First-principles data

| Formula | Space group | Method | Result |
|---|---|---|---|
| PtTiNb2S8 | P3m1 | LDA | density of states within about 0.4 eV of the Fermi level 0.383 states/eV per atom |
| LuTaP2 | P6_3/mmc | mBEEF | energy of formation -1.10 eV per atom |